Simulation summary

According to r²SCAN molecular dynamics, one impact of a neutral 36 eV Ar atom on graphite(0001) (incident along the normal, on a line that passes 0.70 Å from C at the top and 0.72 Å from C at the top, slab at 0 K) (remark: not checked against measurements; one trajectory, not a mean) has a number of the slab's bonds left broken of 0.00.